Computed values

With RPBE at r²SCAN's lattice, we obtain for a defect pair of a Se substitutional and a N substitutional in c-silicon (+1 charge state, C_3v configuration) an average distance between the defect N and its 3 neighbouring Si atoms in a supercell of 64 lattice sites of 1.850 Å. With RPBE at r²SCAN's lattice, we obtain for a defect pair of a missing Si atom and a N atom occupying a C lattice site in 4H-silicon carbide (polytype 4H, total charge Q = -1, local symmetry Cs) a mean separation of the defect's nitrogen atom from 3 neighbouring silicon atoms of 1.773 Å.